Q: What does r2SCAN on HSE06 geometries give for the carbon–yttrium complex (C_{O}–Y_{Zr}) in HfZrO₄ [Pc] (polar orthorhombic phase, Hf and Zr in alternate (001) planes, charge 0, spin 1/2, on the O site with 2 Hf and 1 Zr at a mean 2.11 Å, about C1 symmetry, nucleus: O with 2 Zr at 2.03 to 2.11 Å and 1 Hf at 2.24 Å, 2.75 Å from the atom with the most spin) (remark: this charge is never the stable one; in a test radical the isotropic part was over 25% off the all-electron value)?
A: The isotropic ¹⁷O hyperfine coupling a is -10.3 MHz and the axial ¹⁷O hyperfine coupling b (A∥ = a + 2b) is -3.58 MHz.

Q: What does r2SCAN+rVV10 give for single Ca atom on Se-deficient freestanding monolayer 1H-WSe₂, one Se atom removed from the top surface (at the saddle point for penetration through the sheet) (remark: the spin state depends on the k-mesh)?
A: The Hirshfeld moment of Ca is 0.24 μB and the net spin moment is 2 μB.

Q: What does r2SCAN on HSE06 geometries give for the magnesium–magnesium complex (Mg_{Al}–Mg_{Al}) in α-Al₂O₃ (charge 0, spin 1, about Ci symmetry, nucleus: O with 2 Al at 1.84 to 1.96 Å and 2 Mg at 2.01 to 2.25 Å, with the most spin, mean of 2 alike)?
A: The quadrupole coupling eQVzz/h of ¹⁷O is -10.6 MHz and the net spin on the atom (in its Voronoi cell) is 0.609 electrons.

Q: What does r2SCAN+rVV10 on rev-vdW-DF2 geometries give for an ordered monolayer of the thiol C4H10S (R-SH → RS* + ½ H2, R = butyl) on pristine Ru(10-10) (areal density 3.49 nm⁻², 2-molecule supercell) (remark: this kind of calculation missed its lab check; such changes were mostly too negative)?
A: The change in work function on coating is -1.33 eV.

Q: What does ωB97M-V//ωB97X-D3(BJ) give for the gas-phase ligand exchange Ga(CH3)3 + Si(CH3)3(N(CH3)2) → Ga(N(CH3)2)(CH3)2 + Si(CH3)4 (remark: not checked against measurements)?
A: The reaction enthalpy at 298 K is -9.1 kJ/mol, the Gibbs energy of reaction at 100 °C and 1 bar is 0.9 kJ/mol, the Gibbs energy of reaction at 200 °C and 1 bar is 2.8 kJ/mol, the Gibbs energy of reaction at 300 °C and 1 bar is 4.6 kJ/mol and the Gibbs energy of reaction at 400 °C and 1 bar is 6.2 kJ/mol.

Task: estimate the binary-encounter-Bethe (BEB) theory on G0W0 levels//ωB97X-D3(BJ) result for gaseous Si(OH)3(OEt) (name: ethoxytrihydroxysilane) (remark: this method missed its lab check).
Answer: peak total electron-impact ionization cross section 15.9 Å²

Task: estimate the LAK on r2SCAN geometries result for an O atom (bonded to 3 Zn at 1.86 to 1.91 Å) in amorphous Ga-Zn oxide (Ga:Zn = 1:2) (defect-free, quenched sample 5) (remark: such values missed their lab check; a learned potential made the glass).
Answer: quadrupole coupling C_Q of ¹⁷O 4.28 MHz

Task: estimate the HSE06-D3(BJ)//r2SCAN+rVV10 result for the etch step (*O)2SiF2 + HF(g) + NH3(g) → (*O)SiF3 + *OH + NH3(g) (HF breaking the Si-O back bond, with NH3 as the proton's relay; once the site has reacted with 1 HF) on (101)-oriented SiO₂ in the alpha-cristobalite phase with 4.9 surface F atoms per nm² (simulation box with 1.63 nm² in-plane area) (remark: r2SCAN+rVV10 missed its lab check on barriers; a barrierless path may exist; a higher saddle may lie on the way; the saddle covers only a later part of the step; the saddle covers only part of the step).
Answer: reverse barrier (from the adsorbed products) 0.18 eV

Task: estimate the DFT (r2SCAN) result for the 1/2[1 -1 1] APB on the (3 1 0) plane of CsCl-type OsAl (remark: not checked against measurements).
Answer: antiphase boundary energy 0.329 J/m²

Q: What does r2SCAN-D4/SMD//B3LYP-D4 give for the aqueous oxidation of the Ge-Si bond of GeH3-SiH3 (a cluster model of SiGe) by H2O2 with F⁻ (3 further explicit waters, etchant at 1 mol/L, its parts already together, multistep oxidation) (remark: this method missed its lab check)?
A: The Gibbs energy of the reactant complex relative to the separated reactants (25 °C) is 25.0 kJ/mol, the Gibbs energy of the first transition state relative to the separated reactants (Si-F forms, 25 °C) is 49.3 kJ/mol, the Gibbs energy of the first intermediate relative to the separated reactants (with the bond whole, 25 °C) is 41.6 kJ/mol, the Gibbs energy of the second intermediate relative to the separated reactants (with the bond broken and nothing in its place, 25 °C) is 57.8 kJ/mol, the Gibbs energy of the third intermediate relative to the separated reactants (with the bond broken and nothing in its place, 25 °C) is 50.8 kJ/mol and the Gibbs energy of the fourth transition state relative to the separated reactants (Ge-O forms and O-O breaks, 25 °C) is 63.2 kJ/mol.

Task: estimate the PBEsol ΔSCF on r2SCAN+rVV10 geometries result for a C atom (bonded to 3 H and C; 2.6 Å above the adsorbate-free surface's top heavy atom; one of 2 alike) of intact adsorbed AlEt3 on β-Si₃N₄(0001):F,NH (6.0 and 6.0 nm⁻²) (coverage = 0.67/nm2) (remark: its lab check passed, but had no case like this; at best metastable, as a reacted form is lower).
Answer: core-level C 1s binding energy (from the vacuum level of the adsorbate-free surface, calibrated to one measured line) 289.18 eV

Task: estimate the r2SCAN + T-matrix and Boltzmann transport result for a manganese-for-gallium substitution in β-Ga₂O₃ [C2/m] (octahedral Ga site, charge state +1, 3 unpaired electrons, no free-carrier scattering, 1×10²⁰ cm⁻³) (remark: this method missed its lab check on dopants that give free carriers; the defect's scattering is probably a little low; leaves out scattering by the defect's spin or reorientation; the longest shear waves are probably too slow).
Answer: mean phonon-defect scattering rate (1 THz) 0.065 ns⁻¹

Task: estimate the TASK on r2SCAN geometries result for Ge-doped In₂O₃ (Ia-3, 4.8×10²⁰ cm⁻³, 1.56% of In sites substituted) (charge-neutral periodic doping, site bonded to 6 oxygen atoms, cell fixed to the undoped r2SCAN lattice, dopant site symmetry -3, no spin-orbit interaction) (remark: the same calculation in HSE06 missed its lab check; another form is close in energy, and other methods may prefer it).
Answer: Fermi level above the valence band edge 3.351 eV, rise of the absorption edge 0.695 eV, optical effective mass of the electrons 0.345 m_e and unscreened plasma energy 1.38 eV

Task: estimate the DFT (r2SCAN) result for an unsupported (001) film with a thickness of 1.09 nm, made of HfSi₂ [Cmcm] (6-atomic-layer-thick film).
Answer: density of states at the Fermi level 0.209 states/(eV atom)

Task: estimate the r2SCAN+rVV10 result for polar orthorhombic (Pca21) HfO2 with Er on 6.25% of the cation sites and compensating vacancies on 1.56% of the O sites ((111) film at 0% biaxial strain, one quasi-random Hf30Er2O63 cell, uniform polarization reversal with the polar and spacer layers swapping roles) (remark: 4f levels left out).
Answer: volume per cation site (at the transition state) 33.34 Å³ and calculated band gap (at the transition state) 4.3 eV

Task: estimate the harmonic transition-state theory on r2SCAN+rVV10//rev-vdW-DF2 result for the reaction Sc(MeCp)3* → Sc(MeCp)2* + (MeCp)* on Al/Sc-terminated Al3Sc(111) precovered with 15.3 Al per nm² (slab area 2.03 × 10⁻¹⁴ cm² per cell) (remark: the same calculation in rev-vdW-DF2 missed its lab check on clean surfaces' barriers; the barrier may be too high, as the path starts above the reactants' lowest state; only an estimate, as no saddle converged; may be too fast, as any rise to the separated fragments isn't counted).
Answer: log10 of the reaction probability per collision from the gas (300 °C) -4.2

Task: estimate the transition-state theory on RPBE with r2SCAN+rVV10's prefactor result for Ti/Ir(111) (single adatom, 3% biaxial compression) (remark: not checked against measurements).
Answer: rate per path of hopping in the easiest direction (25 °C) 1.1e+07 s⁻¹, rate per path of hopping in the easiest direction (100 °C) 1.4e+08 s⁻¹, rate per path of hopping in the easiest direction (250 °C) 2.5e+09 s⁻¹ and rate per path of hopping in the easiest direction (400 °C) 1.3e+10 s⁻¹

Q: What does LAK ΔSCF on r2SCAN geometries give for a W atom (bonded to 2 O at 2.02 to 2.10 Å and 7 W at 2.67 to 3.20 Å; bonded to the added O; in the electrode's outer plane) at interstitial O (1.3 Å outside the electrode's outer plane) in a stack of W(110)/a-Al₂O₃/W(110) stack with 6.2 extra O atoms per nm² (remark: atoms' shifts narrowly missed their lab check; one small model of the interface; the stack has a lower, rebuilt form)?
A: The core-level W 4f binding-energy shift (relative to the same atom without the defect) is 0.60 eV.

Q: What does LAK with a full core hole on r2SCAN geometries give for an O atom (neighbours Ga at 1.86 Å (which has 4 O), Ga at 1.92 Å (5 O), In at 2.12 Å (5 O); 3.59 Å from the defect) at an O vacancy (charge 0; the missing O was bonded to 1 In and 2 Ga; nearest metals Ga at 1.5 Å, In at 1.8 Å, Ga at 2.3 Å, Ga at 3.2 Å and Ga at 3.4 Å) in amorphous In-Ga oxide (In:Ga = 1:5) (1 eV broadening, energy scale calibrated to ZnO's measured peak) (remark: such values missed their lab check; a learned potential made the glass)?
A: The onset of the O K-edge absorption (where the cross-section reaches 0.25 Mb) is 532.47 eV, the centroid of the O K-edge absorption (over 528 to 548 eV) is 538.64 eV, the peak energy of the O K-edge absorption (1st of 3 peaks) is 533.9 eV, the peak energy of the O K-edge absorption (2nd of 3 peaks) is 537.9 eV and the peak energy of the O K-edge absorption (3rd of 3 peaks) is 541.8 eV.

Task: estimate the rev-vdW-DF2 result for a parallel bilayer of CdI2-type ZnBr2 on ZrSe2 midway between AbC AbC and AbC BcA stacking (bottom-up stacking notation, uppercase anions, strained into a commensurate 1×1 cell) (remark: not checked against measurements).
Answer: electrostatic potential step (vacuum above minus below) 98.2 mV

Q: What does DFT (r2SCAN) give for the iron–phosphorus complex (Fe_{Ga}–P_{N}) in wurtzite GaN (charge -1, Cs symmetry, atom: the defect's P, with 3 Ga and 1 Fe as neighbours)?
A: The on-site force constant (stiffest axis, with all other atoms held) is 21.2 eV/Å², the on-site force constant (middle axis, with all other atoms held) is 20.6 eV/Å² and the on-site force constant (softest axis, with all other atoms held) is 19.1 eV/Å².

Q: What does DD-r2SCAN give for the aluminum–vacancy complex (Al_{Si}–Va_{O}) in ZrSiO₄ [I4₁/amd] (ground-state structure at each charge state q) (remark: not checked against measurements)?
A: The lowest principal value of the elastic dipole (positive if it expands the crystal) (charge +1, Fermi level at the valence band top) is -2.4 eV, the middle principal value of the elastic dipole (positive if it expands the crystal) (charge +1, Fermi level at the valence band top) is 3.2 eV and the highest principal value of the elastic dipole (positive if it expands the crystal) (charge +1, Fermi level at the valence band top) is 14.7 eV.

Task: estimate the RPBE result for F diffusion along the coincidence interface of Mo(110) with Si-terminated 3C-SiC(111) (matched at 6:5 surface cells, rotated by 19.5°, SiC strained by 2.3% and 0.2%) (remark: the same calculation in r2SCAN missed its lab check; an idealized interface).
Answer: migration barrier of the interstitial F (along [-111]) 1.33 eV and migration barrier of the interstitial F (along [1-12]) 1.61 eV

Q: What does DFT (r2SCAN) give for cleavage through a sheet of Mn on Ta sites in the (10-10) plane of TaN [P-6m2] (WC-type structure, 2.95 Mn per nm² or 1 per 4 primitive cells of the plane, neutral cell, cut between atomic planes 1.70 Å apart, with N outermost on one side and Ta on the other) (remark: not checked against measurements; r2SCAN probably overstates the clean faces' magnetism; the clean faces are a reconstruction, which may need heat to form)?
A: The change in the relaxed work of separation per Mn atom (its segregation energy from the crystal to the new surface, negative if it embrittles) is -0.05 eV, the relative change in the relaxed work of separation (from the pure crystal's) is -0.6 % and the relaxed work of separation (both faces together) is 4.15 J/m².